Computed values

Formula & System & Functional & Mean in-plane stiffness (2D Young's modulus) [N/m] \\
\hline
silicon (Si) & two-dimensional (2D) nanosheet & PBE & 69.93 \\
InS & sheet & LDA & 28.96 \\
HfSn2Se6 & sheet & CHGNet 0.3.0 (machine-learned potential) & 13.39 \\
zirconium disulfide (ZrS$_2$) & two-dimensional (2D) nanosheet & PBE & 73.13 \\
Sn$_3$HfS$_7$Se & two-dimensional (2D) nanosheet & PET-OMat-S (machine-learned potential) & 58.39 \\
ordered W$_{0.5}$Mo$_{0.5}$Se$_2$ & two-dimensional (2D) nanosheet & PBE & 109.3 \\
ordered MoS$_{0.5}$Se$_{1.5}$ & two-dimensional (2D) nanosheet & CHGNet 0.3.0 (machine-learned potential) & 84.51 \\
tungsten disulfide (WS$_2$) & two-dimensional (2D) nanosheet & MS2 & 151.6 \\
Ta$_2$SiSe$_2$ & two-dimensional (2D) nanosheet & PET-OMAD-S (machine-learned potential) & 69.09 \\
ordered AlSe$_{0.5}$S$_{0.5}$ & two-dimensional (2D) nanosheet & PBE & 76.36 \\
PbPS3 & sheet & r2SCAN & 14.97 \\
SnSSe & two-dimensional (2D) nanosheet & LDA & 67.64 \\